Computed values

compound & space group & system & theory & remark & result \\
\hline
rhombohedral AlFeLa$_2$O$_6$ & R$\bar{3}$ & neutral Al vacancy, 40-atom cell & PBE & not the ground state & total spin magnetic moment of the cell 17 μ_B \\
alpha-silicon nitride & - & neutral N vacancy (site 2 of 4), 28-atom cell & TPSS & - & total spin magnetic moment of the cell 1 μ_B; largest local magnetic moment (spin contribution) 0.054 μ_B \\
monoclinic In$_6$NP$_5$ & P2 & neutral In vacancy (next to 1 N), 24-atom cell & r2SCAN & doubtful: the moment doesn't fit the electron count, so bands are partly filled on this k-mesh & total spin magnetic moment of the cell 1.571 μ_B; largest local magnetic moment (spin contribution) 0.541 μ_B \\
MgCd2ZnS4 & P3m1 & neutral Mg vacancy, 32-atom cell & PBEsol & doubtful: the moment doesn't fit the electron count, so bands are partly filled on this k-mesh & total spin magnetic moment of the cell 1.563 μ_B; largest local magnetic moment (spin contribution) 0.207 μ_B \\
Ga8Se5S3 & P1 & Cl substituting for S (site 2 of 3), 1 in 6 & LDA & doubtful & total spin magnetic moment of the cell 0.486 μ_B; largest local magnetic moment (spin contribution) 0.038 μ_B \\
tetragonal AlGa$_2$Sb$_3$ & I$\bar{4}$m2 & neutral Sb vacancy (next to 4 Ga), under -1% of biaxial strain in the (001) plane, 30-atom cell & PBEsol & doubtful & total spin magnetic moment of the cell 0.124 μ_B; largest local magnetic moment (spin contribution) 0.007 μ_B \\
α-cristobalite silica & - & Bi replacing Si, 1 in 8 & PBEsol & - & total spin magnetic moment of the cell 1 μ_B; largest local magnetic moment (spin contribution) 0.177 μ_B \\
LaTaO4 & Cmc21 & P substituting for O (site 3 of 4), 1 in 16 & PBEsol & - & total spin magnetic moment of the cell 0.999 μ_B; largest local magnetic moment (spin contribution) 0.298 μ_B \\